We ran DFT-PBE on the (010) surface of CsInTe3 [P21/c] (13.3 Å film) (remark: doubtful: it includes the strain energy of another functional's geometry) and found that its specific surface energy is 0.06 J m-2. We ran PET-OMat-S (machine-learned potential) on the (11-20) facet of RhCo [R-3m] (6.6 Å thick film) and found that its specific surface energy is 2.25 J m-2.